Calculated properties

PBEsol + defect scattering theory predicts that Al2Y (Fd-3m) (remark: not checked against measurements; this defect holds the excess only below a site fraction of about 5e-13 at 400 °C) has a residual resistivity per at.% of excess Y (dilute limit, with Al vacancy as the compensating defect) of 80.1 μΩ cm.